Simulation summary

We ran r2SCAN meta-GGA on an O_i center in Nb6Mo5Pt (#71) and found that its binding energy of an extra oxygen atom to the host lattice is 2.12 eV, its relaxation volume of one O interstitial is 7.8 Å³ and its change in the cell's net magnetic moment due to a single oxygen interstitial is 0.00 μ_B.